Relaxed structures from a DFT study of these cases:
- the reaction Y* + 3 Hacnac(g) → Y vacancy holding 3 H + Y(acnac)3(g) (acnac = 4-iminopent-2-en-2-olate) at a top Y atom (originally bonded to 5 O) on bare bixbyite Y2O3(111)
- the etch reaction 1/2 Y2O3(s) + 3 Hacnac(g) → Y(acnac)3(g) + 1.5 H2O(g) (acnac = 4-iminopent-2-en-2-olate) of bulk Y2O3 (Ia-3)
- a top Y atom (originally bonded to 5 O) carrying 2 acnac (the surface has 2 H on its O atoms; acnac = 4-iminopent-2-en-2-olate) on bare bixbyite Y2O3(111)

They can include metastable forms and reference structures, such as a clean host or a free molecule. Learned potentials proposed many of the starting structures, and made any amorphous part.

A molecule (C15H24N3O3Y), relaxed in r2SCAN+rVV10:
46
C15H24N3O3Y
Y -0.165 0.056 0.008
O -1.906 -1.307 0.068
C -2.162 -2.561 0.056
C -3.619 -2.928 0.011
C -1.196 -3.554 0.088
C 0.2 -3.33 0.171
C 1.063 -4.56 0.296
N 0.748 -2.138 0.168
H -4.124 -2.499 0.879
H -4.074 -2.479 -0.874
H -3.781 -4.004 -0.005
H -1.53 -4.583 0.08
H 0.789 -5.302 -0.454
H 2.121 -4.32 0.186
H 0.912 -5.022 1.275
H 1.757 -2.206 0.27
O 1.469 0.516 1.454
C 1.637 1.193 2.525
C 3.024 1.157 3.107
C 0.644 1.929 3.155
C -0.696 2.042 2.715
C -1.607 2.878 3.576
N -1.163 1.457 1.636
H 3.735 1.52 2.361
H 3.117 1.753 4.013
H 3.294 0.122 3.326
H 0.91 2.461 4.058
H -1.163 3.855 3.771
H -2.582 3.02 3.111
H -1.752 2.394 4.544
H -2.148 1.672 1.507
O -1.11 1.234 -1.608
C -0.826 1.71 -2.761
C -1.95 2.409 -3.474
C 0.424 1.622 -3.355
C 1.564 1.022 -2.767
C 2.836 1.089 -3.573
N 1.556 0.436 -1.594
H -1.658 2.782 -4.453
H -2.301 3.241 -2.859
H -2.789 1.719 -3.582
H 0.551 2.068 -4.332
H 3.074 2.123 -3.826
H 3.678 0.656 -3.033
H 2.713 0.55 -4.515
H 2.486 0.104 -1.352
